| Formula | Space group | Case | Method | Remark | Result |
|---|---|---|---|---|---|
| TiN | Fm-3m | dissolved Pd, rich limits set by the pure elements or spontaneous vacancies, ignoring other compounds | RPBE on r2SCAN geometries | the same calculation in r2SCAN missed its lab check | equilibrium activation energy of diffusion by N vacancies, from its most stable site (Ti-rich) 3.13 eV; equilibrium activation energy of diffusion by N vacancies, from its most stable site (N-rich) 7.54 eV |
| amorphous InGaZnO_x (In/Ga/Zn molar ratio 1/3/2) | - | Ga atom (bonded to 5 O; 3.09 Å from the defect) at an O vacancy (charge 0; the missing O was bonded to 1 In, 1 Ga and 1 Zn; nearest metals Ga at 1.4 Å, Zn at 1.6 Å, In at 2.4 Å, Ga at 3.1 Å and In at 3.4 Å) | DFT-r2SCAN | not checked against measurements; a learned potential made the glass; with the core hole its sign may differ | initial-state Ga 1s binding-energy shift (relative to its element's mean in the defect-free film) -0.01 eV; initial-state Ga 1s binding-energy shift (relative to the same atom without the defect) 0.06 eV |
| Si2ON2 | Cmc21 | Mg on Si's site | r2SCAN with HSE06 band edges + a polaron self-interaction correction | an unsure finite-size correction; a charge may not be stable | zero phonon line (electron capture at charge -1) 4.11 eV; relaxation energy (electron capture at charge -1) 1.03 eV; mean phonon energy (electron capture at charge -1) 96 meV; lower bound on the Huang Rhys factor (electron capture at charge -1) 10.8; classical barrier to nonradiative capture (electron capture at charge -1) 2.29 eV; emission width at 300 K (electron capture at charge -1) 0.76 eV |
| one Ag atom on free-standing monolayer 1H-WS2 with two S vacancies, one in each face and as close as they can be | - | where it lands, in a periodic sheet of 79 atoms | HSE06+rVV10 on r2SCAN+rVV10 geometries | - | highest filled level relative to the vacuum (on the atom's side) -4.99 eV; lowest empty level relative to the vacuum (on the atom's side) -4.09 eV |
| Ru(CH2C(CH)CH2)(CO)3 on Ru(0001) | - | - | rev-vdW-DF2 | a ligand is bound by another atom than usual | longest C-O bond length within the adsorbate 1.25 Å; Ru-O bond length within the adsorbate 2.29 Å |
| bare (-111)-oriented monoclinic ZrO2 surface | - | ordered monolayer of the amine C18H39N (R-NH2 → RNH2*, R = octadecyl), 4.51 × 10¹⁴ molecules/cm², 2 per cell | optB88-vdW on rev-vdW-DF2 geometries | this kind of calculation missed its lab check; such changes were mostly too negative | change in work function on coating (the step in the vacuum level, with no band bending) -2.46 eV |
| lithium- and silicon-codoped wurtzite AlN, with 4.17% and 8.33% of cation sites occupied, respectively | - | fully relaxed Al42Si4Li2N48 supercell, one special quasi-random structure | DFT-r2SCAN | not checked against measurements | lattice constant a 3.099 Å; lattice constant c 4.961 Å |
| alpha-Al2O3 | R-3c | C on O's site, charge 0, spin 1, about C2 symmetry, nucleus: O with 4 Al at 1.86 to 1.98 Å, 2.74 Å from the atom with the most spin, mean of 2 alike | DFT-HSE06 | - | isotropic ¹⁷O hyperfine coupling a -12.0 MHz; axial ¹⁷O hyperfine coupling b (A∥ = a + 2b) -3.17 MHz; quadrupole coupling eQVzz/h of ¹⁷O 2.26 MHz; field-gradient asymmetry η 0.45; net spin on the atom (in its Voronoi cell) 0.040 electrons; net s spin on the atom (in its PAW sphere) 0.003 electrons |
| α-cristobalite SiO2(101) with 4.9 single silanols per nm² | - | band of the antisymmetric C-H stretch of CH3 bonded to N (the lower in wavenumber of 2 such; 3 modes per cell) at the reacting site after the step O-Hf(C5H5)(NMe2)2* → O-HfH(C5H5)(NMe2)* + MeN=CH2 (earlier: HfCp(NMe2)3 binds at O-H and loses NMe2 as HNMe2), 1.6 nm² cell | r2SCAN+rVV10 | such values missed their lab check in r2SCAN+rVV10; the product may have lower forms | harmonic wavenumber (intensity-weighted mean) 3027 cm-1; anharmonic wavenumber (Morse estimate) 2898 cm-1; harmonic wavenumber with D in place of H 2240 cm-1 |
| superlattice of alternating rutile TiO2 and SiO2 layers in the (001) orientation | - | unstressed stack of alternating 3- and 3-cation-plane slabs, Amm2 space group, ideal rutile coordinate system with b ≥ a | DFT-PBEsol | not checked against measurements; the cell is polar, so this may be a frozen ferroelectric's response; undoped rutile TiO2 comes out much too soft | ionic polarization from formal charges 18.0 μC/cm² |
| atomic Cl adsorbed on hydroxylated wurtzite ZnO(10-10), with 3.0 terminal OH, 3.0 bridging OH and 3.0 H2O per nm² | - | θ = 0.75 nm⁻² | r2SCAN+rVV10 | - | net Bader charge on the adsorbate -0.47 e; vacuum level shift on adsorption 0.29 eV; magnitude of the adsorbate's Hirshfeld spin moment 0.39 μB |
| wurtzite AlN doped with 6.25% B on the cation sites | - | fully relaxed Al45B3N48 supercell, one special quasi-random structure | DFT (LDA) | the same calculation in r2SCAN+rVV10 missed its lab check | optical permittivity perpendicular to c 4.51; optical permittivity along c 4.73 |